First-principles data

[DFT (r2SCAN)] rhombohedral Y2TeSe2 [R-3m]: mean atomic volume = 31.9 A^3/atom
[r2SCAN+rVV10] rhombohedral Sn2HgNa2F12(01-12) surface [R-3]: VBM depth below vacuum = 8.93 eV
[hybrid DFT (HSE06)] orthorhombic MgLaCsTe3 [Cmcm]: net magnetization = 0.00 μB/atom
[DFT (r2SCAN)] trigonal Sc2RbB2O2 [P-3m1]: crystal density = 4.28 g/cm^3, formation energy ΔEcp relative to the most competing phases = 175 meV/atom, cohesive energy (E_coh) = 5.77 eV per atom, D(EF) = 0.17 per eV per atom
[PBE0] trigonal Ac2KO2N [P-3m1]: computed minimum direct energy gap = 3.51 eV, crystal density = 7.31 g/cm^3, formation energy ΔEcp relative to the most competing phases = 38 meV/atom
[DFT (r2SCAN)] rhombohedral GdSiS3 [R-3]: computed bandgap energy = 1.49 eV
[r2SCAN+rVV10] orthorhombic K2B4C5N3 [Amm2]: computed bandgap energy = 0.00 eV
[hybrid DFT (HSE06)] monoclinic GaInCs2TeS3 [C2/c]: computed minimum direct energy gap = 3.17 eV
[DFT (r2SCAN)] tetragonal V3ON3 [I-4], spin polarization neglected: mean atomic volume = 9.5 A^3/atom
[hybrid DFT (HSE06)] KLiSn2O2F6 [Pnma]: net magnetization = 0.00 μB/atom
[r2SCAN+U] monoclinic Ti3AlO8 [P2/m]: shear modulus G = 116 GPa, elastic modulus (E) = 297 GPa
[r2SCAN+rVV10] rhombohedral Cu3Bi2Cs3O6 [R-3m]: crystal density = 5.84 g/cm^3